Formula; Case; Method; Remark; Nearest-neighbour distance d_NN of Au (neighbour: Te), charge +2 [angstrom]; Au off-site displacement, q = +2 [angstrom]; Nearest-neighbour distance d_NN of Au (neighbour: Te), charge -2 [angstrom]; Au off-site displacement, q = -2 [angstrom]
tellurobismuthite (Bi2Te3); gold-on-bismuth substitution; DFT-HSE06; this charge state isn't settled; 2.69; 0.36; 2.67; 1.32